Compound; Symmetry; Method; Ge–S nearest-neighbor distance [Å]; Ge–Se nearest-neighbor distance [Å]; Tl–Se nearest-neighbor distance [Å]; K–Se nearest-neighbor distance [Å]
monoclinic KTlGeSe2S; C2/m; r2SCAN+rVV10; 2.28; 2.30; 3.06; 3.36